Compound, Space group, Theory, Electron density of states mass [m_e], Effective density of conduction states at 300 K [per cm³], Distance to the next conduction band [eV], Hole mass [m_e], Hole density of states mass [m_e], Effective density of valence states at 300 K [per cm³]
FeSbS, P21/c, r2SCAN, 7.7, 5.4e+20, 0.00, 2.0, 4.1, 2.1e+20